Sc2Pd (P-62m) was studied in r2SCAN, where its bulk resistivity times mean free path along the axis where the product is largest equals 33.5 ×10⁻¹⁶ Ω m². Ti4AuAlN2 (P-6m2) was studied in r2SCAN, where its N_3d(E_F) of Ti in states/(eV·Ti atom) equals 0.82, its N_5d(E_F) of Au in states/(eV·Au atom) equals 0.13, its N_3p(E_F) of Al in states/(eV·Al atom) equals 0.13 and its N_2p(E_F) of N in states/(eV·N atom) equals 0.036.